According to DFT (r2SCAN), Ga3NiCa (Cmcm, No. 63) has a worst-axis ρ_0λ of 21.0 ×10⁻¹⁶ Ω m².

At the DFT (r2SCAN) level, InY2Si (P2_1/m, No. 11) shows a worst-axis ρ_0λ of 59.7 ×10⁻¹⁶ Ω m².

According to DFT (r2SCAN), Rh2Zr2Ge (C2/c, No. 15) has a worst-axis ρ_0λ of 30.4 ×10⁻¹⁶ Ω m².

At the DFT (r2SCAN) level, LuLaO2 (R-3m, No. 166) shows a worst-axis ρ_0λ of 123 ×10⁻¹⁶ Ω m².

At the DFT (r2SCAN) level, PtRhZr2 (Amm2, No. 38) shows a worst-axis ρ_0λ of 14.8 ×10⁻¹⁶ Ω m².

According to DFT (r2SCAN), Mg3ZrCu8 (P3m1) has a worst-axis ρ_0λ of 17.0 ×10⁻¹⁶ Ω m².

According to r2SCAN+rVV10, Eu4Sb2O (I4/mmm, No. 139) has a worst-axis ρ_0λ of 466 ×10⁻¹⁶ Ω m² and a charge-current spin polarization P_j of 100 %.

According to r2SCAN+rVV10, NiYTe2 (P2/m, No. 10) has a worst-axis ρ_0λ of 39.7 ×10⁻¹⁶ Ω m².

According to r2SCAN+rVV10, Mo3TaSe2S6 (Pmm2, No. 25) has a worst-axis ρ_0λ of 172 ×10⁻¹⁶ Ω m².

At the DFT (r2SCAN) level, Pd2Si (P4/nmm) shows a worst-axis ρ_0λ of 35.7 ×10⁻¹⁶ Ω m².

At the DFT (r2SCAN) level, Bi2Pd3Se2 (C2/m, No. 12) shows a worst-axis ρ_0λ of 34.3 ×10⁻¹⁶ Ω m².

At the DFT (r2SCAN) level, RuSm3 (Pnma, No. 62) shows a worst-axis ρ_0λ of 39.6 ×10⁻¹⁶ Ω m².

At the DFT (r2SCAN) level, GaTiSc2N (P4/mmm, No. 123) shows a worst-axis ρ_0λ of 24.7 ×10⁻¹⁶ Ω m².

At the DFT (r2SCAN) level, Pd2Ca3Ge7 (Cmmm, No. 65) shows a worst-axis ρ_0λ of 34.4 ×10⁻¹⁶ Ω m².

At the DFT (r2SCAN) level, Mn3WSc2 (C2/m, No. 12) shows a worst-axis ρ_0λ of 38.0 ×10⁻¹⁶ Ω m².

At the DFT (r2SCAN) level, AuPd2Ca5 (I4/mcm, No. 140) shows a worst-axis ρ_0λ of 26.2 ×10⁻¹⁶ Ω m².

According to DFT (r2SCAN), PtNb14Ti (Cmmm, No. 65) has a worst-axis ρ_0λ of 12.1 ×10⁻¹⁶ Ω m² and a charge-current spin polarization P_j of 10 %.

According to DFT (r2SCAN), In4Ru2YCa (Amm2, No. 38) has a worst-axis ρ_0λ of 34.0 ×10⁻¹⁶ Ω m² and a charge-current spin polarization P_j of 18 %.

At the DFT (r2SCAN) level, MnHfAs2 (P-3m1, No. 164) shows a worst-axis ρ_0λ of 39.1 ×10⁻¹⁶ Ω m² and a charge-current spin polarization P_j of 13 %.

At the DFT (r2SCAN) level, PdSr2Ba2 (P4/mmm, No. 123) shows a worst-axis ρ_0λ of 34.0 ×10⁻¹⁶ Ω m².

At the DFT (r2SCAN) level, GaCuPt (C2/m, No. 12) shows a worst-axis ρ_0λ of 13.4 ×10⁻¹⁶ Ω m².

At the DFT (r2SCAN) level, Sn4Rh4Y3 (Immm, No. 71) shows a worst-axis ρ_0λ of 52.9 ×10⁻¹⁶ Ω m².

According to DFT (r2SCAN), Ca5LaIn4 (P4/mmm) has a worst-axis ρ_0λ of 63.9 ×10⁻¹⁶ Ω m².

According to DFT (r2SCAN), RhBaSiN (P4/nmm, No. 129) has a worst-axis ρ_0λ of 305 ×10⁻¹⁶ Ω m².

According to DFT (r2SCAN), Sc6OsTe2 (P-62m) has a worst-axis ρ_0λ of 39.2 ×10⁻¹⁶ Ω m².

At the DFT (r2SCAN) level, CaRhZn (Pnma) shows a worst-axis ρ_0λ of 24.9 ×10⁻¹⁶ Ω m².

According to DFT (r2SCAN), Zn16CuZr2 (R3m, No. 160) has a worst-axis ρ_0λ of 21.1 ×10⁻¹⁶ Ω m².

According to DFT (r2SCAN), SnRu5Nb2B2 (P4/mbm, No. 127) has a worst-axis ρ_0λ of 80.1 ×10⁻¹⁶ Ω m².

At the r2SCAN+rVV10 level, Sn6As2TeSe3 (C2/m, No. 12) shows a worst-axis ρ_0λ of 24.2 ×10⁻¹⁶ Ω m².

According to DFT (r2SCAN), Sn2MgY (I-42m, No. 121) has a worst-axis ρ_0λ of 58.5 ×10⁻¹⁶ Ω m².

At the DFT (r2SCAN) level, Mg8Pd2Cu (C2/m) shows a worst-axis ρ_0λ of 15.3 ×10⁻¹⁶ Ω m².

At the DFT (r2SCAN) level, PtIr2Ca2 (Immm, No. 71) shows a worst-axis ρ_0λ of 149 ×10⁻¹⁶ Ω m².